| formula | system | theory | remark | shift in bulk-based ionization potential from the bare-slab value (averaged over both surfaces) [eV] |
|---|---|---|---|---|
| T-phase (P42/nmc) ZrO2 (101) film with 8 layers of metal ions and vacuum on both sides | indexed on a 3.6 × 3.6 × 5.2 Å cell, with 4 H2O taken up on each face per 45 Å² cell | one-shot HSE06 on r²SCAN+rVV10 orbitals and geometries | not checked against measurements; sensitive to the arrangement of H | -1.67 |
| substrate-free HfO2 film with a thickness of 4 cation layers, cut parallel to the (101) plane of the polar Pca21 crystal | polar axis c, with 1 × (OH⁻ added on the positive face and H⁺ added on the negative face) per 36 Å² cell | one-shot HSE06 on r²SCAN+rVV10 orbitals and geometries | not checked against measurements; sensitive to the arrangement of H | 0.02 |
| substrate-free Hf0.5Zr0.5O2 film with a thickness of 5 cation layers, cut parallel to the (111) plane of the polar Pca21 crystal | polar axis c, Hf and Zr in alternate planes, at +1.5% biaxial strain, with 1 × (OH⁻ added on the positive face and H⁺ added on the negative face) per 47 Å² cell | one-shot HSE06 on r²SCAN+rVV10 orbitals and geometries | not checked against measurements; sensitive to the arrangement of H | -0.63 |
| freestanding 6-cation-layer (100) slab cleaved from bulk C2/m β-Ga2O3 | indexed on a 12.2 × 3.0 × 5.8 Å cell, 2×1 cell, with 4 HF taken up on each face per 35 Å² cell | one-shot HSE06 on r²SCAN+rVV10 orbitals and geometries | not checked against measurements; some molecules are loosely bound and turn easily; sensitive to the arrangement of H | 1.00 |